First-principles data

| Crystal | System | Theory | Remark | ¹⁷O quadrupole coupling C_Q (eQV_zz/h) [MHz] | Electric-field-gradient (EFG) asymmetry η |
|---|---|---|---|---|---|
| amorphous InGaZnO4 | O atom (bonded to 2 In and 2 Zn; 4.00 Å from the defect) at interstitial H (charge +1; as a hydroxyl; nearest metals Ga at 2.5 Å, Zn at 2.5 Å, Zn at 2.5 Å, Zn at 2.6 Å and Ga at 3.0 Å) | r²SCAN | such values missed their lab check; a learned potential made the glass; the sign means little, as η is near 1 | -2.38 | 0.94 |